With r²SCAN, we obtain for an In atom (neighbours O at 2.08, 2.09, 2.13, 2.24, 2.38 and 2.64 Å; nearest metal Zn at 2.85 Å; 5.76 Å from the defect) at an O vacancy holding one H (charge 0; as H on metal; the missing O was bonded to 1 In, 1 Ga and 1 Zn; nearest metals Ga at 1.9 Å, Zn at 2.3 Å, In at 2.3 Å, Zn at 2.7 Å and In at 3.2 Å) in amorphous InGaZnO4 of low density (5.24 g/cm³) (remark: a learned potential made the glass; it may ionize in a larger cell; this form is never the stable one in HSE06) a local s spin magnetization inside the PAW sphere of 0.002 electrons, a p-projected spin density integrated over the atomic PAW sphere of 0.000 electrons and a local d spin magnetization in the PAW sphere of 0.000 electrons.